{"formula": "Rh(CH2CHCH2)(CO)(a) → Rh(CO)(a) + CH2CHCH2(a) on the rhodium (211) surface", "xc": "harmonic transition-state theory on optB88-vdW//rev-vdW-DF2", "remark": "the same calculation in rev-vdW-DF2 missed its lab check on barriers; no saddle, and the path may rise further", "log10 of the rate constant of the forward reaction in s⁻¹ at 200 °C": 12.3, "log10 of the rate constant of the forward reaction in s⁻¹ at 300 °C": 12.3, "log10 of the rate constant of the forward reaction in s⁻¹ at 400 °C": 12.3, "log10 of the site-normalized backward rate constant in s⁻¹ at unit coverages, 300 °C": 10.9}
{"formula": "gas-phase dissociative electron attachment e⁻ + Ga(SiMe3)Cl2 → Ga(SiMe3)Cl + Cl⁻", "xc": "ωB97M-V//ωB97X-D3(BJ)", "remark": "not checked against measurements", "thermodynamic threshold (T = 0 K) [eV]": 0.74}
{"formula": "clean (111) surface of iridium", "case": "surface Ir atom (bonded to 9 Ir, and to Ta of the adsorbate; 0.1 Å above the adsorbate-free surface's top heavy atom) beside intact adsorbed Ta(NMe2)5, adsorbate coverage of 0.98 per nm²", "xc": "PBEsol ΔSCF on r²SCAN+rVV10 geometries", "remark": "its lab check passed, but had no case like this; partly dissociated, with a bond stretched by over 18%", "Fermi-referenced Ir 4f7/2 XPS binding energy calibrated to a single measured peak [eV]": 60.33, "XPS chemical shift of Ir 4f7/2 from the substrate component [eV]": -0.48}
{"formula": "NH2/H-terminated Si(100)-(2×1) (one of each per dimer, all NH2 on the same side of the dimer row)", "case": "butanethiol adsorbed, at a gas pressure of 10 Pa, in a 1.18 nm² simulation cell", "xc": "transition-state theory on r²SCAN+rVV10", "remark": "not checked against measurements", "log10 of the equilibrium fractional coverage by the intact molecule at 250 °C, ignoring reactions": -8.0}
{"formula": "perovskite SrTiO3 with 6 Hf for Ti in 8 formula units", "case": "one quasi-random cell, stress-free, space group P21, pseudocubic axes a ≤ b ≤ c", "xc": "GGA-PBEsol", "remark": "the same calculation in r2SCAN+rVV10 missed its lab check; the cell is polar, so this may be a frozen ferroelectric's response; omits the quantum motion that keeps real SrTiO3 non-polar", "a-axis soft-mode frequency [1/cm]": 100, "soft-mode frequency along the b axis [1/cm]": 182, "c-axis soft-mode frequency [1/cm]": 126, "a-axis soft-mode contribution normalized to the a-axis ionic dielectric constant": 0.13, "soft-mode dielectric strength normalised to the sum over all polar phonons (E ∥ b)": 0.31, "soft-mode dielectric strength normalised to the sum over all polar phonons (E ∥ c)": 0.17}
{"formula": "W(110) slab, initially bare, with H surface coverage of 21.2 atoms per square nanometre", "case": "reaction 1/2 H2(g) → H(surface), cell area 0.85 nm²", "xc": "r²SCAN+rVV10", "remark": "this method missed its lab check", "average reaction energy from zero to this coverage [eV]": -0.61, "mean ΔE_rxn from 14.2 nm⁻² up to this coverage [eV]": -0.19}
{"formula": "InCl3 on the (0001) face of low-quartz SiO2 bearing 9.7 geminal silanol groups per nm²", "case": "molecularly adsorbed at 0.70 per nm²", "xc": "RPBE-D3//r²SCAN+rVV10", "remark": "the same calculation in r2SCAN+rVV10 missed its lab check; counts from the monomer, though the vapour can be largely dimers", "E_ads (negative for stable adsorption) [eV]": -0.90}
{"formula": "gaseous InMe(NHtBu)", "case": "name: (tert-butylamido)(methyl)indium", "xc": "binary-encounter-Bethe (BEB) theory on Hartree-Fock orbitals with an ωB97M-V threshold", "remark": "not checked against measurements", "σ_ion (total, electron impact, 8 eV) [Å²]": 0.198, "σ_ion (total, electron impact, 10 eV) [Å²]": 0.682, "σ_ion (total, electron impact, 12 eV) [Å²]": 1.43, "σ_ion (total, electron impact, 15 eV) [Å²]": 3.14, "σ_ion (total, electron impact, 20 eV) [Å²]": 7.47, "σ_ion (total, electron impact, 30 eV) [Å²]": 13.6}
{"formula": "ZrO2:Y (6.25 cat%) in the monoclinic P21/c phase with compensating V_O on 1.56% of sites", "case": "film constrained in plane to the (111) net of the polar phase, biaxially strained by +2%, own lowest-energy orientation, alloy modeled by one Zr30Y2O63 SQS", "xc": "r²SCAN+rVV10", "remark": "not checked against measurements", "smallest pseudocubic lattice constant [Å]": 5.006, "intermediate pseudocubic lattice constant [Å]": 5.153, "length of the longest pseudocubic cell edge [Å]": 5.346}
{"formula": "polar Pca2₁ Hf0.5Zr0.5O2 containing Sc on 6.25% of cation sites together with compensating O-site vacancies on 1.56% of O sites", "case": "(001) film, equibiaxial strain 0%, one SQS realization, cell contents Hf15Zr15Sc2O63", "xc": "LDA", "remark": "not checked against measurements", "calculated band gap (counting any defect levels) [eV]": 3.45}
{"formula": "Si0.5Ge0.5(100)(2×1) with one H at each end of every dimer, after taking up 2.4 × 10¹⁴ HCl/cm²", "case": "recoil ejection of GeH2 from the surface, center-of-mass impulse on GeH2 along the outward normal, with its Ge atom 3.11 Å below the highest atom and 2 Ge-Ge bonds to the substrate, cell area 1.22 nm², T = 0 K", "xc": "RPBE on r²SCAN geometries", "remark": "not checked against measurements", "neutral GeH2 removal energy at frozen geometry [eV]": 3.35}
{"formula": "reaction CHF=CF(g) + e⁻ → C2HF⁺(g) + F⁻(g) + e⁻", "case": "parent molecule: 1,2-difluorovinyl radical", "xc": "ωB97M-V//ωB97X-D3(BJ)", "remark": "not checked against measurements", "thermodynamic threshold (T = 0 K) [eV]": 10.01}
{"formula": "4H-SiC", "case": "oxygen in an interstitial position, 4H phase, neutral defects at a density of 1×10^20 cm^-3", "xc": "r²SCAN + T-matrix and Boltzmann transport", "remark": "this method missed its lab check; rough, as an atom is too loosely held to be harmonic; its structure depends on the supercell's size", "mean phonon-defect scattering rate τ⁻¹ at a frequency of 2 THz [ns⁻¹]": 0.20, "mean phonon-defect scattering rate τ⁻¹ at a frequency of 3 THz [ns⁻¹]": 2.8, "mean phonon-defect scattering rate τ⁻¹ at a frequency of 4 THz [ns⁻¹]": 1.9, "mean phonon-defect scattering rate τ⁻¹ at a frequency of 6 THz [ns⁻¹]": 19, "mean phonon-defect scattering rate τ⁻¹ at a frequency of 8 THz [ns⁻¹]": 81, "mean phonon-defect scattering rate τ⁻¹ at a frequency of 12 THz [ns⁻¹]": 61}
{"formula": "amorphous indium gallium zinc oxide with an atomic ratio of In:Ga:Zn = 3:1:1", "case": "Ga atom (bonded to 4 O; 2.93 Å from the defect) at an O vacancy holding two H (charge +2; as one H on metal and a hydroxyl; the missing O was bonded to 2 In and 2 Zn; nearest metals In at 2.0 Å, Zn at 2.2 Å, In at 2.4 Å, Zn at 2.7 Å and Zn at 3.1 Å)", "xc": "LAK on r²SCAN geometries", "remark": "such values missed their lab check; a learned potential made the glass", "⁷¹Ga quadrupole coupling constant (C_Q) [MHz]": 22.1}
{"formula": "pair of neutral Cu and Zr atoms in vacuum", "case": "energetically lowest electronic state obtained", "xc": "scalar-relativistic r²SCAN", "HOMO level at 1.2 Å separation [eV]": -3.96, "HOMO level at 1.3 Å separation [eV]": -3.86, "HOMO level at 1.4 Å separation [eV]": -3.73, "HOMO level at 1.5 Å separation [eV]": -3.57, "HOMO level at 1.6 Å separation [eV]": -3.43, "HOMO level at 1.8 Å separation [eV]": -3.72}
{"formula": "Li2Ta3N5", "sg": "C2/m", "case": "r2SCAN structure, axes b < c < a", "xc": "r²SCAN + Boltzmann transport with a constant mean free path", "remark": "not checked against measurements", "orbital contribution to the transverse MR ratio (3-axis avg., B·λ = 100 T·nm) [%]": 2.1, "orbital contribution to the transverse MR ratio (3-axis avg., B·λ = 1000 T·nm) [%]": 51, "orbital Δρ/ρ (B ∥ I, three-axis average, Bℓ = 100 T nm) [%]": 0.69, "orbital Δρ/ρ (B ∥ I, three-axis average, Bℓ = 1000 T nm) [%]": 13}
{"formula": "Mo", "case": "substitutional yttrium atom", "xc": "GGA-PBEsol", "remark": "this method missed its lab check", "isotropic elastic dipole (positive for lattice expansion) [eV]": 12.1}
{"formula": "bare Co(0001)", "case": "etch step CHF3(g) → CHF2 (on 2 Co) + F (on 3 Co) (CHF3 breaking its C-F bond), 0.84 nm² cell", "xc": "transition-state theory on rev-vdW-DF2//r²SCAN+rVV10", "remark": "not checked against measurements", "log10 of the pseudo-first-order rate constant in s⁻¹ per free site, from the gas at 1 Torr and 25 °C": -17.8, "log10 of the pseudo-first-order rate constant in s⁻¹ per free site, from the gas at 1 Torr and 250 °C": -8.7, "log10 of the pseudo-first-order rate constant in s⁻¹ per free site, from the gas at 1 Torr and 600 °C": -3.6, "log10 k_ads→TS (s⁻¹) at 25 °C, adsorbed state as reactant": -9.8, "log10 k_ads→TS (s⁻¹) at 250 °C, adsorbed state as reactant": -0.1}
{"formula": "2H-WSe2", "case": "titanium substituting for tungsten", "xc": "r²SCAN+rVV10 with HSE06 band edges", "remark": "this method missed its lab check on levels", "ZPL for capture of a valence-band hole (initial charge state -2) [eV]": 0.81, "Franck–Condon relaxation energy on hole trapping by the -2 charge state [eV]": 0.01, "photoluminescence linewidth at 300 K for recombination of a valence-band hole with the defect in charge state -2 [eV]": 0.06}
{"formula": "α-TeO2", "sg": "P41212", "case": "fluorine in an interstitial position", "xc": "r²SCAN", "net atomic charge of F from Bader analysis, defect charge state +1 [e]": -0.70, "net atomic charge of F from Bader analysis, defect charge state -1 [e]": -0.78}
{"formula": "amorphous indium-zinc oxide (5:1 In:Zn)", "case": "In atom (bonded to 7 O; to 6 O without the defect; 3.93 Å from the defect) at an O vacancy holding two H (charge 0; as two H on metals; the missing O was bonded to 3 In; nearest metals In at 2.0 Å, In at 2.1 Å, In at 2.3 Å, In at 2.8 Å and In at 3.3 Å)", "xc": "r²SCAN", "remark": "such values missed their lab check, which had only other elements; a learned potential made the glass", "indium-115 quadrupolar coupling C_Q [MHz]": 93, "η (EFG)": 0.79}
{"formula": "non-crystalline Al2O3 with 7.2 surface OH groups per square nanometer", "case": "reaction SiH3(nBu) → SiH2(nBu)* + H* (SiH3(nBu) = butylsilane), supercell area of 1.11 nm²", "xc": "r²SCAN+rVV10", "remark": "not checked against measurements; one patch of a glass that a learned potential made; the product is barely a minimum; the slab has a lower form", "reaction energy from the separated reactants to the adsorbed products [eV]": 0.16}
{"formula": "gas-phase dissociative electron attachment e⁻ + InMe3(SMe2) → InMe3⁻ + Me2S", "xc": "ωB97M-V//ωB97X-D3(BJ)", "remark": "not checked against measurements", "thermodynamic threshold (T = 0 K) [eV]": 0.34}
{"formula": "the gas-phase dissociation AlH(NEt2)⁻ → AlH + NEt2⁻", "xc": "ωB97M-V//ωB97X-D3(BJ)", "remark": "not checked against measurements", "dissociation energy at 0 K [eV]": 2.76}